Calculated properties

Crystal, Space group, System, Method, Remark, Result
GaAl₇N₈, "Cm, no. 8", "Hf(Al) center, an ordered alloy, on the 4b site with 4 N neighbours at a mean 1.89 Å", r²SCAN, -, "net atomic charge of Hf from Bader analysis, defect charge state +1 2.35 e"
amorphous HfO₂ with an unpassivated surface, -, "top Hf atom (originally bonded to 5 O) carrying 4 hfac (the surface has 4 H on its O atoms), 1.19 nm² cell", r²SCAN+rVV10, a state may be metastable; crowded by its periodic images; one patch of a glass that a learned potential made, "Bader charge on Hf 2.78 e; total Bader charge on the ligands -3.05 e; distance the Hf atom is displaced outwards 3.29 angstrom; shortest Hf–surface bond length 2.07 angstrom; remaining surface coordination of the Hf atom, ligands excluded 2"
bare monoclinic HfO2(-111), -, "top Hf atom (originally bonded to 6 O) carrying 4 CH3COO (the surface has 4 H on its O atoms), 1.31 nm² cell", r²SCAN+rVV10, a state may be metastable; crowded by its periodic images, "Bader charge on Hf 2.74 e; total Bader charge on the ligands -3.00 e; distance the Hf atom is displaced outwards 2.31 angstrom; shortest Hf–surface bond length 1.97 angstrom; remaining surface coordination of the Hf atom, ligands excluded 2"
amorphous-state HfF₄, -, "top Hf atom (originally bonded to 6 F) carrying 2 I (the surface has 2 F fewer), 1.39 nm² cell", r²SCAN+rVV10, one site of one small amorphous model, "Bader charge on Hf 2.54 e; total Bader charge on the ligands -0.96 e; distance the Hf atom is displaced outwards 0.04 angstrom; shortest Hf–surface bond length 2.06 angstrom; remaining surface coordination of the Hf atom, ligands excluded 4"